When the reaction cyclo[CH2CH2CHCHCH]* → CpH* + H* on Ni-terminated δ-Ni2Si(100) (axes b < a < c) is calculated with rev-vdW-DF2 (remark: not checked against measurements), the ΔE_r (each adsorbed species calculated separately) is -0.32 eV.
When the reaction Ru(EtCp)* + H2 → RuH* + EtCpH on methylated amorphous SiO2 (a model of SiOCH), with 2.8 Si-CH3 and 1.4 OH per nm², carrying the product of O-H* + Ru(EtCp)2 → O-Ru(EtCp)* + EtCpH (1.45 nm² cell) is calculated with r2SCAN+rVV10 (remark: not checked against measurements; one patch of a glass that a learned potential made; the precursor's own reaction is doubtful; the slab may have a lower form), the reaction energy from the separated reactants to the adsorbed products is 1.27 eV, the ΔE_rxn (separated reactants → separated products) is 3.14 eV, the overall reaction energy, separated reactants to separated products (annealed surface) is 3.03 eV and the energy required to desorb the gaseous product is 1.87 eV.
We ran optB88-vdW//r2SCAN+rVV10 on the reaction [C5H7O2]* + TiCl4 → Cl* + [C5H7O2]TiCl3* at a full inhibitor layer of acetylacetone (enol) (bound by Hacac → C5H7O2* + ½ H2; 3.4 per nm²) on clean TiN(100) surface (slab cell with a surface area of 1.78 nm²) (remark: not checked against measurements; in the adsorbed product the ligand only bridges to the surface; other bonds change too) and found that its reaction energy from the separated reactants to the adsorbed products is -0.40 eV.
We ran r2SCAN+rVV10//rev-vdW-DF2 on the reaction CH3N(CH)CHCN(CH3)CH3* + O* → CH3N(CH)CHCN(CH2)CH3* + OH* on the Co(0001) surface (remark: not checked against measurements; its magnetic state may differ from rev-vdW-DF2's) and found that its ΔE_r (each adsorbed species calculated separately) is 0.03 eV.
We ran RPBE//rev-vdW-DF2 on the reaction star-C4* → CCC* + C* on Si-terminated tetragonal WSi2(112) (star-C4: three bare carbon atoms around a fourth) (remark: not checked against measurements; the surface itself rearranges) and found that its ΔE_r (each adsorbed species calculated separately) is -0.52 eV.
We ran ωB97M-V//r2SCAN+rVV10 on the reaction O-H* + Ru(tmm)(CO)3 → O-Ru(CO)3(tmm·H)* (Ru(tmm)(CO)3 = tricarbonyl(trimethylenemethane)ruthenium) on amorphous Si2N2O (1.7 NH2/nm², 3.4 OH/nm², 3.4 NH/nm²) (slab cell with a surface area of 1.18 nm²) (remark: not checked against measurements; its edge-sharing tetrahedra may be unusually reactive; one patch of a glass that a learned potential made; the slab has a lower form) and found that its reaction energy from the separated reactants to the adsorbed products is -0.61 eV.
When SiICH3* → CH3* + SiI* on Si-terminated TaSi2(10-12) is calculated with r2SCAN+rVV10//rev-vdW-DF2 (remark: not checked against measurements), the ΔE_r (each adsorbed species calculated separately) is -0.56 eV.
We ran rev-vdW-DF2 on the reaction Ru(CH3C(CH)CHC(CH2)CH3)(EtCp)* → Ru(EtCp)* + CH3C(CH)CHC(CH2)CH3* on Ru(10-15) (remark: this method puts whole depositions too far uphill) and found that its ΔE_r (each adsorbed species calculated separately) is -0.65 eV.
When the reaction [C6H6N]* + MoCl5 → Cl* + [C6H6N]MoCl4 at a full inhibitor layer of aniline (bound by aniline + OH* → C6H6N* + H2O; 2.3 per nm²), less one molecule per cell, on m-ZrO2(-111) hydroxylated with 4.5 bridging OH nm⁻² (slab cell with a surface area of 1.33 nm²) is calculated with optB88-vdW//r2SCAN+rVV10 (remark: not checked against measurements; other bonds change too), the ΔE_rxn (separated reactants → separated products) is -0.37 eV.
We ran optB88-vdW//r2SCAN+rVV10 on the reaction O-H* + HfCl4 → O-HfCl3* + HCl at a full inhibitor layer of aniline (bound by aniline + OH* → C6H6N* + H2O; 4.5 per nm²), less one molecule per cell, on amorphous Al2O3 film surface with an areal OH density of 7.2/nm² (slab cell with a surface area of 1.11 nm²) (remark: not checked against measurements; one patch of a glass that a learned potential made; the slab has a lower form) and found that its ΔE_rxn (separated reactants → separated products) is -0.63 eV.
We ran rev-vdW-DF2 on the reaction AlH2(iPr-amd)* → AlH(iPr-amd)* + H* on Al/Co-terminated CoAl(110) (iPr-amd: N,N'-diisopropylacetamidinate) (remark: this method puts whole depositions too far uphill) and found that its ΔE_r (each adsorbed species calculated separately) is -0.07 eV.
When the reaction Ge2H5* → GeH* + GeH4(g) (elimination from an adsorbed fragment; the group's GeH3 leaves with one of its own H atoms) at the two atoms of one dimer (Ge-Ge2H5 and Ge-H) on otherwise H-terminated Si(001)-(2×1) (lateral cell area of 2.36 nm²) is calculated with ωB97M-V//r2SCAN+rVV10 (remark: not checked against measurements), the E_rxn to fully separated products is 1.64 eV, the energy of reaction to the adsorbed products (desorption not included) is 1.34 eV and the energy of desorption of the gaseous product is 0.30 eV.
We ran rev-vdW-DF2 on Ir(C2H5)F5* → IrF5* + C2H5* on Ir(111) (remark: this method puts whole depositions too far uphill) and found that its ΔE_r (each adsorbed species calculated separately) is -0.33 eV.
When the reaction Si-C + CH3OH → Si-OCH3 + H-C of one molecule with one Si-C bond in amorphous SiCN:H with a hydrogen content of 39 at.% (simulation cell Si36N22C28H54) (at one 1.92 Å Si–C linkage selected for a low-energy saddle point, target Si bonded to 2 N and 2 C, leaving C to 1 H and 3 Si, with Si–C–X angles of 93°, 102° and 146°) is calculated with r2SCAN on r2SCAN+rVV10 geometries (remark: the same calculation in r2SCAN+rVV10 missed its lab check on reaction energies; the glass is a bond-switching model), the Δ_rE relative to the infinitely separated molecule and glass, negative if exoergic is -0.77 eV.
We ran rev-vdW-DF2 on the reaction Al(C2H5)(EtCp)* → Al(C2H5)* + (EtCp)* on Al-terminated RuAl(100) (remark: this method puts whole depositions too far uphill) and found that its ΔE_r (each adsorbed species calculated separately) is 0.29 eV.
When the reaction Hf(NMe2)4 → HfC8H24N4(H2)* (in which the surface's O-H bond parts, with what it took from the surface in brackets; Hf(NMe2)4 = tetrakis(dimethylamido)hafnium) at a full inhibitor layer of bis(dimethylamino)dimethylsilane (bound by SiMe2(NMe2)2 + H* → SiC4H12N* + C2H7N; 3.1 per nm²), less one molecule per cell, on amorphous Ta2O5 film surface with an areal OH density of 4.7/nm² (slab cell with a surface area of 1.27 nm²) is calculated with r2SCAN+rVV10 (remark: not checked against measurements; one patch of a glass that a learned potential made; the slab has a lower form), the reaction energy from the separated reactants to the adsorbed products is -1.95 eV.